{"formula": "monoclinic Al3 Ga2 In1 P6", "sg": "Cm", "case": "+1.6% uniaxial strain along [001]", "xc": "GGA-PBE", "calculated band gap [eV]": 1.45}
{"formula": "Zn3SSeTe", "sg": "P3m1", "case": "-3% biaxial strain in the (11-20) plane", "xc": "GGA-PBE", "calculated band gap [eV]": 0.39}
{"formula": "monoclinic ordered W0.5Mo0.5Te2", "sg": "Cm", "case": "+1% biaxial strain in the (100) plane", "xc": "GGA-PBEsol", "calculated band gap [eV]": 0.74}
{"formula": "rhombohedral Al1 Ga2 O6 Sc1", "sg": "R3", "case": "+1.5% shear strain between [0001] and [11-20]", "xc": "GGA-PBE", "calculated band gap [eV]": 3.41}